DFT results

Zn4SeS3 [P-43m], Ge-on-S substitution (Ge_S), alloy with an ordered atomic arrangement by DD-RSH-CAM -> minimum Ge–Zn interatomic distance in charge state -1 2.39 Å, Ge displacement from the ideal lattice site, charge state -1 0.02 Å, minimum Ge–Zn interatomic distance in charge state -2 2.34 Å, Ge displacement from the ideal lattice site, charge state -2 0.02 Å